Simulation summary

Crystal; Space group; System; Functional; Result
rutile SnO2; P42/mnm; Cl substituting for O, 1 in 16; DFT (PBEsol); "cell length a 4.879 Å; unit-cell edge length c 3.274 Å; average bond length at the dopant site (3 nearest neighbors) 2.471 Å; per-atom volume change ΔV/V0 6.557 %"
orthorhombic Pt2Pd2GeSn; Pmmm, orthorhombic; -; r2SCAN meta-GGA; "cell length a 3.984 Å; lattice parameter b 3.991 Å; unit-cell edge length c 6.766 Å"
orthorhombic CrMo2B12; Immm, orthorhombic; -; DFT (PBEsol); V/N 8 Å³/atom
rhombohedral Si2CGe; R3m, rhombohedral; -; r2SCAN meta-GGA; V/N 15 Å³/atom
tetragonal HfTiO4 (hafnium titanate); I41/amd, tetragonal; -; PET-MAD-S 1.6 (machine-learned potential); V/N 12 Å³/atom
trigonal In3NPAs; P3m1, trigonal; C_N, 1 in every 4 substituted; rSCAN; near-Fermi-level density of states (DOS, window half-width ≈ 0.4 eV) 0.138 states/eV per atom
Ag3Au; -; (111) thin film, ca. 7 Å thick; DFT (PBEsol); workfunction 4.8 eV
orthorhombic TiMoSi; Ima2, orthorhombic; -; r2SCAN+rVV10; E_form -0.6 eV/atom
rhombohedral Sn2GeSi; R3m, rhombohedral; (11-20)-oriented surface, slab thickness 8.4 Å, H-passivated; DFT-LDA; electron affinity (EA) 3.9 eV
monoclinic In5GaTe3Se3; Cm, monoclinic; 2D sheet, N = 2 layers; r2SCAN meta-GGA; calculated min. direct gap 1.425 eV
hexagonal Mg2Sc; P63/mmc, hexagonal; v_Sc×, cell size N_atoms = 24; LAK; near-Fermi-level density of states (DOS, window half-width ≈ 0.4 eV) 0.910 states/eV per atom
ε-InSe; P-6m2; sheet, 3 layers; PBE+D3(BJ); ionisation energy 5.5 eV